Ru3Pt2Ni intermetallic (No. 123), -0.75% biaxial strain parallel to (100) by optB86b-vdW => theoretical bandgap 0.0 eV